Computed values

PBEsol gives the band of the antisymmetric Si-H stretch of SiH2 bonded to two Si (one mode per cell) at the reacting site after the step SiH2(g) → SiH2* (at the two atoms of one dimer (bare Si and bare Si)) on clean Si(001)-2×1 (2.4 nm² cell) (remark: not checked against measurements; the product may have lower forms) an infrared intensity (per cell, field normal to the surface) of 0.0 km/mol.
PBEsol gives the band of the umbrella of CH3 bonded to Si (2 modes per cell) at the reacting site after the step O-H* + SiMe3Cl → O-SiMe2Cl* + CH4 on a-SiO2 surface at a coverage of 4.1 OH/nm² (cell covering 1.5 square nanometres) (remark: not checked against measurements; one small patch, and a learned potential made the glass; the product may have lower forms; rough, from few k-points) an infrared intensity (per cell, summed over both in-plane directions) of 53 km/mol.